Calculated properties

Compound & Symmetry & Theory & Heat of formation [eV per atom] \\
\hline
RbCuMgSe$_{2}$ & I$\bar{4}$m2 & HSE06 hybrid DFT & -1.1 \\
SrTaN2 & P63/mmc & r2SCAN meta-GGA & -1.1 \\
Ra$_{5}$Cu$_{2}$As$_{2}$F$_{6}$ & R$\bar{3}$m & DFT (PBEsol) & -2.5 \\
Ti$_{3}$Mo & Cmcm & r2SCAN meta-GGA & 0.0 \\